PBEsol on rescaled r2SCAN geometries predicts that B at a vacancy trap site in tungsten [Pm-3n] (the lowest of the inequivalent W sites, B next to 8 W) (remark: not checked against measurements) has a binding energy of interstitial boron to the vacancy excluding ZPE (positive for attraction) of 3.30 eV and a trapping energy of interstitial boron at the vacancy (positive if trapping is favourable, including r2SCAN zero-point energy) of 3.36 eV.
RPBE on rescaled r2SCAN geometries gives boron trapped by the silicon vacancy in trimolybdenum silicide [Pm-3n] (B next to 12 Mo) (remark: not checked against measurements) a binding energy of interstitial boron to the vacancy excluding ZPE (positive for attraction) of 4.82 eV and a trapping energy of interstitial boron at the vacancy (positive if trapping is favourable, including r2SCAN zero-point energy) of 4.89 eV.
r2SCAN gives boron trapped by the molybdenum vacancy in dimolybdenum carbide [Pbcn] (B next to 1 C and 4 Mo) (remark: not checked against measurements) a binding energy of interstitial boron to the vacancy excluding ZPE (positive for attraction) of 0.85 eV and a binding energy Eb between the vacancy and the B interstitial (zero-point vibrations included, positive if binding is favourable) of 0.87 eV.
RPBE on rescaled r2SCAN geometries predicts that boron trapped by the nitrogen vacancy in Ti2CN [I4_1/amd] (B next to 6 Ti, one C atom moved from its own site to a site of N) (remark: not checked against measurements) has a binding energy of interstitial boron to the vacancy excluding ZPE (positive for attraction) of 3.02 eV and a trapping energy of interstitial boron at the vacancy (positive if trapping is favourable, including r2SCAN zero-point energy) of 3.04 eV.
RPBE on rescaled r2SCAN geometries gives boron trapped by the aluminum vacancy in Al3Ni2 [P-3m1] (the lowest of the inequivalent Al sites, B next to 6 Ni and 6 Al) (remark: not checked against measurements; the lowest interstitial has a host atom off its site, which may take a high barrier to reach; in the undisturbed crystal it would dissolve less, bind to vacancies more strongly and perhaps move faster) a binding energy of interstitial boron to the vacancy excluding ZPE (positive for attraction) of 2.46 eV and a trapping energy of interstitial boron at the vacancy (positive if trapping is favourable, including r2SCAN zero-point energy) of 2.47 eV.